1. AsO2S4Sb3 (space group Cm): rVV10 (remark: doubtful: the cell and its end members may not have kept one structure) mixing enthalpy with respect to Cmc21 As2OS2 and Cmc21 Sb2OS2 6.940 meV atom⁻¹
2. As3O2S4Sb (space group Cm): rVV10 (remark: doubtful: the cell and its end members may not have kept one structure) mixing enthalpy with respect to Cmc21 As2OS2 and Cmc21 Sb2OS2 25.57 meV atom⁻¹